Calculated properties

| Crystal | Symmetry | Method | Density [g/cm³] | Signed distance to the hull of all other phases (positive above) [meV/atom] | Cohesive energy [eV per atom] |
|---|---|---|---|---|---|
| indium aluminum oxide InAlO$_{3}$ | R3c | r2SCAN meta-GGA | 6.21 | 61 | 5.41 |